{"compound": "subsurface interstitial B under the Si-terminated C49-TiSi2(021) surface", "system": "axes a < c < b, 1.2 B atoms/nm², most stable site 2.37 to 4.73 Å deep", "method": "r2SCAN+rVV10 on rescaled rev-vdW-DF2 geometries", "remark": "the same calculation in rev-vdW-DF2 missed its lab check on pure metals; the real surface would probably be partly covered by its own adatoms; a host atom moved far off its site", "E_abs(B) vs. BH₃(g) − 3/2 H₂(g) (exothermic if < 0) [eV]": 0.33, "energy relative to adsorbed B [eV]": 1.12}